Computed values

## BiAsSe2S (space group R3m, No. 160)
HSE06 with spin-orbit coupling results
CBM k-linear spin-splitting strength (HSE06+SOC): 1.95 eV Å
overall single-axis fraction of the CBM spin texture (HSE06): 50 %
difference between the minimum direct gap and the fundamental gap (HSE06+SOC): 0.00 eV
overall proportion of VBM spin polarization along one axis from HSE06: 50 %
valley splitting energy at the top of the valence band with the HSE06 hybrid functional: 0.000 meV
proportion of Rashba-type spin texture at the CB edge calculated with HSE06: 100 %

## (NH4)3Pb3BiTe4F4 (space group P3m1)
HSE06 with spin-orbit coupling results
CBM k-linear spin-splitting strength (HSE06+SOC): 3.21 eV Å
overall single-axis fraction of the CBM spin texture (HSE06): 50 %
difference between the minimum direct gap and the fundamental gap (HSE06+SOC): 0.00 eV
overall proportion of VBM spin polarization along one axis from HSE06: 50 %
valley splitting energy at the top of the valence band with the HSE06 hybrid functional: 0.000 meV
proportion of Rashba-type spin texture at the CB edge calculated with HSE06: 100 %

## PbGeTeSe (space group R3m, No. 160)
HSE06 with spin-orbit coupling results
CBM k-linear spin-splitting strength (HSE06+SOC): 1.99 eV Å
overall single-axis fraction of the CBM spin texture (HSE06): 60 %
difference between the minimum direct gap and the fundamental gap (HSE06+SOC): 0.16 eV
overall proportion of VBM spin polarization along one axis from HSE06: 50 %
valley splitting energy at the top of the valence band with the HSE06 hybrid functional: 0.000 meV
proportion of Rashba-type spin texture at the CB edge calculated with HSE06: 90 %